Calculated properties

the hafnium tin oxide HfSnO4 [P2/c, no. 13] was studied in PBE (remark: doubtful: it includes the strain energy of another functional's geometry), where its formation energy from the elements equals -2.46 eV atom⁻¹.

the tungsten sulfide WS3 [P4/nmm, no. 129] was studied in revPBE (remark: doubtful: it includes the strain energy of another functional's geometry), where its formation energy from the elements equals -0.09 eV atom⁻¹.

Within PBEsol, the nickel silver silicide NiAgSi4 [P4/mmm, no. 123] (-3% biaxial strain in the (001) plane, other dimensions held) is found to have an electronic density of states near the Fermi level (within about 0.2 eV) of 0.342 states/eV per atom and an average in-plane stress (tensile positive) of -8.523 GPa.

the palladium cadmium selenide Pd5CdSe [P4/mmm, no. 123] was studied in MACE-MPA-0 (machine-learned potential), where its formation energy from the elements equals -0.29 eV atom⁻¹.